With PBEsol (partly with r2SCAN force constants) + T-matrix and Boltzmann transport, we obtain for the As interstitial in boron nitride [F-43m] (charge state -1, free-carrier scattering neglected) (remark: the same calculation in r2SCAN missed its lab check on dopants that give free carriers; the defect's scattering is probably a little low; rough, as it's largely extrapolated to long waves; from a small supercell, whose images affect the defect strongly) a kL (300 K, defect conc. 1e21 cm⁻³) of 75.8 W m-1 K-1. With DFT (LDA), we obtain for wurtzite GaN with Be on 4.17% of the cation sites and O on 4.17% of the anion sites (stress-free, one quasi-random Ga46Be2N46O2 cell) (remark: not checked against measurements) a vL along c at constant D of 8.16 km/s.